Calculated properties

Ru(0001)-(2×2) with 0.25 ML of O in hcp sites, surface Ru atom (bonded to H and 9 Ru, and to Si of the adsorbate; 1.1 Å below the adsorbate-free surface's top heavy atom; one of 4 alike) beside reacted Si2H6 (split into 2 × SiH2 (on O and Ru) and 2 × H (on Ru)), coverage 0.99 per nm²
functional: PBEsol ΔSCF on r2SCAN+rVV10 geometries
remark: its lab check passed, but had no case like this; other products may be lower
binding energy Eb of the ruthenium 3d5/2 level with respect to the Fermi energy after calibration to one experimental line: 279.73 eV
ruthenium 3d5/2 core-electron binding energy shift (ΔCEBE) from the same level in the substrate: -0.26 eV

bare RuAl(110), surface Ru atom (bonded to H, 6 Al and 4 Ru, and to C and Pt of the adsorbate; 0.2 Å above the adsorbate-free surface's top heavy atom) beside reacted Pt(MeCp)Me3 (split into C8H12Pt (on Al and Ru), CH3 (on Al and Ru) and H (on Ru)), coverage 1.00 per nm²
functional: PBEsol ΔSCF on r2SCAN+rVV10 geometries
remark: its lab check passed, but had no case like this; its calibration, in a metal, may not carry over; other products may be lower
binding energy Eb of the ruthenium 3d5/2 level with respect to the Fermi energy after calibration to one experimental line: 279.23 eV